{"formula": "BaMgTe2O7", "sg": "#40", "case": "+3% uniaxial strain along [100]", "xc": "r2SCAN", "energy relative to the unstrained cell [meV/atom]": 7.497, "uniaxial stress, positive in tension [GPa]": 5.780}
{"formula": "WO3", "sg": "P-421m", "case": "+2.4% biaxial strain in the (001) plane, other dimensions held", "xc": "BLYP", "calculated smallest direct gap [eV]": 1.576, "experiment": "unstrained WO3 (P21/c): smallest direct gap 3.5 eV (direct optical gap, photoelectrochemical)"}
{"formula": "beta-quartz GeO2", "xc": "mBJ", "mean electron mass [m_e]": 0.47}
{"formula": "CaZnO2", "sg": "#115", "case": "+1.5% biaxial strain in the (001) plane", "xc": "PBEsol", "lowest optical phonon at the zone centre (negative if imaginary) [cm⁻¹]": 174.0}